We ran r2SCAN on r2SCAN+rVV10 geometries on an N atom (in C8H25N4Ti; bonded to 2 C and Ti; accepting an H bond from O; one of 3 alike) of reacted Ti(NMe2)4 (turned into C8H25N4Ti (with H from the slab, on O)) on OH-terminated anatase TiO₂(001) (4.7 terminal OH nm⁻²) (θ = 0.78 nm⁻²) (remark: the real surface's full reconstruction is left out; other products may be lower) and found that its ground-state QTAIM charge of N is -1.23 e, its Bader charge of N with the core hole (hole charge included) is -1.19 e, its Bader electrons gained by the adsorbate upon core-hole creation (overestimates the charge transfer) is 0.15 and its spread of the N 1s initial-state shifts across like atoms (highest minus lowest) is 0.42 eV.

We ran DFT-r2SCAN on Be replacing B in c-BN (charge -1, atom: N with 3 B at 1.52 Å and 1 Be at 1.65 Å, 1.6 Å from the defect) and found that its N Bader charge q (ground state) is -2.25 e and its defect-induced change in the Bader charge on nitrogen is -0.06 e.

When H at an interstitial site next to Ca replacing Al in wurtzite AlN (net charge 0 e) is calculated with DFT-r2SCAN, the atoms-in-molecules (AIM) charge of one nitrogen atom 0.6 Å from the defect's center is -2.04 e, the mean Bader charge on 3 Al atoms at 2.1 Å from the defect centre is 2.39 e, the atoms-in-molecules (AIM) charge of one nitrogen atom 3.0 Å from the defect's center is -2.40 e, the mean Bader charge on the 2 N atoms in the lower-valued of 2 groups at 3.2 Å from the defect centre is -2.40 e, the mean Bader charge on the 3 N atoms in the higher-valued of 2 groups at 3.2 Å from the defect centre is -2.31 e and the mean Bader charge on 2 N atoms at 3.3 Å from the defect centre is -2.39 e.

We ran r2SCAN on r2SCAN+rVV10 geometries on an N atom (bonded to 2 C and Si, and to Cu of the surface) of intact adsorbed SiMe3(NMe2) on pristine Cu(100) (θ = 0.99 nm⁻²) and found that its ground-state QTAIM charge of N is -1.44 e.

We ran DFT-r2SCAN on Hf replacing Si next to C replacing Si in β-Si₃N₄ (net charge 0 e) and found that its atoms-in-molecules (AIM) charge of one nitrogen atom 0.9 Å from the defect's center is -1.78 e, its atoms-in-molecules (AIM) charge of one nitrogen atom 1.9 Å from the defect's center is -2.17 e, its mean Bader charge on 2 N atoms at 2.4 Å from the defect centre is -1.83 e, its atoms-in-molecules (AIM) charge of one silicon atom 2.6 Å from the defect's center is 3.09 e, its mean Bader charge on 2 N atoms at 2.9 Å from the defect centre is -2.12 e and its mean Bader charge on 2 Si atoms at 3.0 Å from the defect centre is 3.06 e.

We ran r2SCAN on r2SCAN+rVV10 geometries on an N atom (in C4H12GaN2; bonded to 2 C and Ga, and to Zn of the surface) of the adsorbed product of the step O-H* + Ga(NMe2)3 → O-Ga(NMe2)2* + HNMe2 on hydroxylated wurtzite ZnO(0001), with 5.6 bridging OH per nm² (coverage 0.92 per nm²) (remark: the slab has an unscreened polarization field; the product may have lower forms) and found that its ground-state QTAIM charge of N is -1.23 e, its Bader charge of N with the core hole (hole charge included) is -1.19 e and its Bader electrons gained by the adsorbate upon core-hole creation (overestimates the charge transfer) is 0.27.

We ran r2SCAN on r2SCAN+rVV10 geometries on an N atom (bonded to 2 C and Zr, and to Si of the surface; one of 2 alike) of intact adsorbed Zr(NEtMe)4 on pristine p(2×2)-reconstructed Si(100) with buckled dimers (θ = 0.42 nm⁻²) (remark: partly dissociated, with a bond stretched by over 18%) and found that its ground-state QTAIM charge of N is -1.49 e, its Bader charge of N with the core hole (hole charge included) is -1.32 e and its Bader electrons gained by the adsorbate upon core-hole creation (overestimates the charge transfer) is 0.25.

When an N atom (bonded to 3 C and Al) of intact adsorbed AlH3(NMe3) on pristine Ru(0001) (θ = 0.99 nm⁻²) is calculated with r2SCAN on r2SCAN+rVV10 geometries (remark: the hole is probably overscreened in this small cell), the Bader charge of N with the core hole (hole charge included) is -1.21 e and the Bader electrons gained by the adsorbate upon core-hole creation (overestimates the charge transfer) is 0.47.